Simulation summary

1. monoclinic HfO2 in P21/c, La on Hf's site next to Nb on Hf's site: HSE binding energy of the complex for La_{Hf}⁰ + Nb_{Hf}⁺ → (La_{Hf}-Nb_{Hf})⁺ (positive means attraction) 0.24 eV, binding energy of the complex for La_{Hf}⁻ + Nb_{Hf}⁺ → (La_{Hf}-Nb_{Hf})⁰ (positive means attraction) 0.38 eV, binding energy of the complex for La_{Hf}⁻ + Nb_{Hf}⁰ → (La_{Hf}-Nb_{Hf})⁻ (positive means attraction) 0.13 eV, binding energy of the complex for La_{Hf}⁻ + Nb_{Hf}⁻ → (La_{Hf}-Nb_{Hf})²⁻ (positive means attraction) -0.11 eV